When a C atom (in C9H24HfN3; bonded to 3 H and C; C-C 1.53 Å; one of 2 alike) of the adsorbed product of the step Hf(NEtMe)4 → Hf(NEtMe)3* + NEtMe* on clean m-HfO2(-111) (surface coverage 0.76 nm⁻²) is calculated with HSE06 ΔSCF on r2SCAN+rVV10 geometries (remark: not checked against measurements; the product may have lower forms), the C 1s core-level shift (CLS) relative to the C atom with 3 H and one C as nearest neighbors in the free Hf(NEtMe)4 molecule is 0.15 eV.

When O_N in the TiN(001)/a-HfO2/TiN(001) stack with 5.2 excess O per nm² (at interface 1, in the electrode monolayer next to the oxide, with 1 Hf–defect and 5 Ti–defect bonds, 8.6×10¹³ cm⁻²) is calculated with DFT (PBEsol) (remark: one site in one model; not checked against measurements), the defect formation energy for electrons exchanged with the electrode Fermi level, with respect to O2 and N2 molecules is -2.29 eV.

We ran r2SCAN+rVV10 on the reaction SiH2Cl2(g) → SiH2Cl* + Cl* (dissociative adsorption) at the two atoms of one dimer (bare Si and bare Si) on otherwise H-covered Si(001)-2×1, with one P atom in the nearest like top site that isn't bonded to the site (no H on P, 2.36 nm² cell) and found that its d(Si–Si) at the TS (bond formed) is 2.99 angstrom, its d(Cl–Si) at the TS (bond formed) is 2.36 angstrom, its R(Si-Cl) in the transition-state geometry, bond broken is 2.18 angstrom and its ν_i(TS), lower bound is 59 1/cm.

We ran PBEsol on r2SCAN geometries on Ru on Ni's site in amorphous Ni60Nb40 (mean over sites) (remark: not checked against measurements; a learned potential made the glass; only 2 sites gave a value; sites were chosen for an easy hop of the host's atom) and found that its binding energy to a neighboring Ni vacancy (positive = attractive) is 0.10 eV and its migration energy for exchange with a neighbouring Ni vacancy is 0.29 eV.

When one Zn-for-Si substitution 1.9 Å deep in TaSi2(10-12) with Si termination is calculated with RPBE on rescaled rev-vdW-DF2 geometries (remark: the same calculation in rev-vdW-DF2 missed its lab check on pure metals), the substitution energy of Zn for Si relative to bulk Zn and bulk Si is 1.35 eV and the ΔE_seg (this site minus the equivalent site at 4.2 Å depth) is 0.30 eV.

We ran HISS on oxygen vacancy near the a-Al2O3/a-InGa3Zn2O8 interface (z = 5.0 Å into a-InGa3Zn2O8 (z = 0 at interface 1), bonding neighbors: 2 Ga, 2 Zn) (remark: one site in one model; shallow levels aren't counted; includes a wider rearrangement of the stack; a lower structure may be missing) and found that its stable charge state at the a-InGa3Zn2O8 VBM is 2 e and its thermodynamically stable charge state for E_F at the a-InGa3Zn2O8 CBM is 0.00 e.

We ran PBEsol on rescaled r2SCAN geometries on a freestanding [001]-oriented nanowire, 0.48 nm in diameter, of Mo2N (space group No. 141) (wire stoichiometry Mo8N4, 12 atoms in the 1D unit cell) and found that its max. site magnetic moment is 0.11 μ_B, its lowest site magnetic moment (largest moment taken as positive) is 0.01 μ_B and its sum of local magnetic moments per 12-atom cell is 0.92 μ_B.

When a free pair of neutral silicon and iridium atoms (lowest potential curve found, separated-atom asymptote set to zero) is calculated with scalar-relativistic r2SCAN (remark: not checked against measurements; lacks spin-orbit coupling, which matters here), the E_int at R = 1.5 Å is 6.117 eV, the E_int at R = 1.6 Å is 1.399 eV, the E_int at R = 1.8 Å is -3.582 eV and the E_int at R = 2 Å is -5.158 eV.

When SrTiO3 (perovskite, 4 f.u. cell, 1 Al in place of Ti, 1 F in place of O) (lowest-energy configuration found, zero stress, space group P4, pseudocubic axes a ≤ b ≤ c, single-domain response at 0 K and constant strain) is calculated with r2SCAN+rVV10 with PBEsol's Born charges and ε∞ (remark: this method missed its lab check; the cell is polar, so this may be a frozen ferroelectric's response; omits the quantum motion that keeps real SrTiO3 non-polar), the b-axis relative permittivity between −1 and +1 MV/cm is 83.5, the electric-field-induced polarisation in the b direction under 1 MV/cm is 7.31 μC/cm² and the stored energy density U under an electric field of 1 MV/cm along b is 3.37 J/cm³.

When a free-standing rock-salt (Fm-3m) MgO(210) slab with 14 cation layers (unpassivated) is calculated with r2SCAN+rVV10 (remark: not checked against measurements), the mean effective coordination number CN_eff for cation plane 1 from the top surface and its counterpart from the bottom surface is 3.9, the mean effective coordination number CN_eff for cation plane 2 from the top surface and its counterpart from the bottom surface is 4.9, the mean effective coordination number CN_eff for cation plane 3 from the top surface and its counterpart from the bottom surface is 5.8, the mean effective coordination number CN_eff for cation plane 4 from the top surface and its counterpart from the bottom surface is 6.0, the mean effective coordination number CN_eff for cation plane 5 from the top surface and its counterpart from the bottom surface is 6.0 and the mean effective coordination number CN_eff for cation plane 6 from the top surface and its counterpart from the bottom surface is 6.0.

We ran r2SCAN meta-GGA on substitutional Ca on the Sn site (Ca(Sn)) in tetragonal rutile SnO2 (net charge -2 e) (remark: such values missed their lab check, which had only other elements) and found that its initial-state E_B(defective) − E_B(pristine) for Sn 3d, averaged over 2 atoms 3.2 Å from the defect center is -1.05 eV and its initial-state E_B(defective) − E_B(pristine) for Sn 3d, averaged over 3 atoms 3.7 Å from the defect center is -0.75 eV.

We ran HSE06-D3(BJ)//r2SCAN+rVV10 on the etch step (*O)3Hf(OH) + HCl(g) → (*O)3HfCl + H2O(g) (HCl replacing OH; Hf in place of the reacting Si atom) on hydroxylated α-cristobalite SiO2(101) (4.9 OH/nm², single silanols) (1.63 nm² surface cell) (remark: not checked against measurements; a lower adsorbed state, with the proton already passed, may exist) and found that its pre-reaction adsorption energy (negative = favorable) is -0.53 eV.